DFT results

Compound  Space group  Functional  E_f [eV per atom]
Cu2CdIn2Se5  Cm  DFT-r2SCAN  -0.59
PrTaO4  P2_1/c  r2SCAN+rVV10  -3.53